r2SCAN meta-GGA gives Mg3Ru (space group Pmmn, No. 59) an absorption of a small sphere in water (400 to 700 nm) of 16 μm²/μm³ and an absorption of a small sphere in water (700 to 1350 nm) of 4.9 μm²/μm³.